Calculated properties

formula	space group	case	theory	remark	surface energy [J/m2]
(10-10) hexagonal Ca3 O1 Pb1 surface	P63/mmc, No. 194	-	DFT-r2SCAN	-	0.9
ScZr2N2	R-3m	(01-15) surface	DFT-r2SCAN	-	1.4
(113) orthorhombic Ga1 Re1 Si1 surface	Fdd2, No. 43	-	r2SCAN+rVV10	may be polar	2.1
SrAs	Immm	(013) surface	DFT-r2SCAN	-	0.6
(203) tetragonal Cr1 Fe3 N4 surface	P-4m2, No. 115	-	DFT-r2SCAN	-	1.5
Nd2O3	R-3c	(10-10) surface	DFT-r2SCAN	-	1.2
orthorhombic BaUO4 (barium monouranate)	Pbcm, No. 57	(001) slab	DFT-r2SCAN	-	0.9
(110) cubic Hf1 Mo1 surface	Pm-3m, No. 221	-	DFT-r2SCAN	-	2.1
(112) orthorhombic Sb1 Zr1 surface	Cmcm, No. 63	-	DFT-r2SCAN	-	0.7
(213) tetragonal B3 Cr5 surface	I4/mcm, No. 140	nonmagnetic calculation	DFT-r2SCAN	-	3.4
ScIn3P4	P63mc	(20-23) surface	r2SCAN+rVV10	-	0.9
Sc2ZrRe3Os2	R-3m	(02-21) surface	DFT-r2SCAN	-	2.6
(001) tetragonal Ba3 Hf1 O9 Sn2 surface	P4/mmm, No. 123	-	DFT-r2SCAN	-	1.2
Rb7LiPb8O12	P1	(100) surface	DFT-r2SCAN	-	0.3
(021) monoclinic Al1 Cu1 Ga1 O6 P1 surface	Cc, No. 9	-	DFT-r2SCAN	-	0.7
LiAl5Sb4Te2	C2	(21-2) surface	r2SCAN+rVV10	-	0.7
Sc2GeN	P63/mmc	(10-10) surface	DFT-r2SCAN	-	1.3
YRhO3	Pnma	(011) surface	DFT-r2SCAN	-	2.0
(701) orthorhombic Cu5 Sb4 Te5 surface	Imm2, No. 44	-	DFT-r2SCAN	-	0.3
(111) orthorhombic Au3 Cu1 Hf4 surface	Pmm2, No. 25	-	DFT-PBEsol	-	2.0
(10-12) trigonal Al2 K2 O9 Sb2 surface	P-3c1, No. 165	-	DFT-r2SCAN	perhaps lowered by a distortion	0.9
(21-30) C40 tantalum disilicide surface	-	-	DFT-r2SCAN	-	2.4
(101) tetragonal Ge3 Ni3 Sm1 surface	I4/mmm, No. 139	nonmagnetic calculation	DFT-r2SCAN	-	1.3
(11-20) rhombohedral Al15 As31 Ga16 Si2 surface	R3m, No. 160	-	DFT-r2SCAN	-	1.0
Mo2SiS6	Cmm2	(061) surface	r2SCAN+rVV10	may be polar	0.6
(0001) trigonal Ca3 In2 Te4 surface	P-3m1, No. 164	-	DFT-r2SCAN	-	0.2
(110) PbFCl-type lanthanum sulfofluoride surface	-	-	DFT-r2SCAN	-	0.8
(11-20) wurtzite beryllium monoxide surface	P63mc, No. 186	-	r2SCAN+U	-	1.6
(111) cubic Al1 Fe1 Ir2 surface	Fm-3m, No. 225	-	DFT-r2SCAN	-	2.7
(20-1) monoclinic Al2 Cd2 Te5 surface	C2, No. 5	-	r2SCAN+rVV10	-	0.5
Er2RhSi3	P63/mmc	(11-22) surface	DFT-r2SCAN	-	1.5
(10-10) hexagonal As2 Cs1 P1 Th2 surface	P63mc, No. 186	-	r2SCAN+rVV10	-	0.9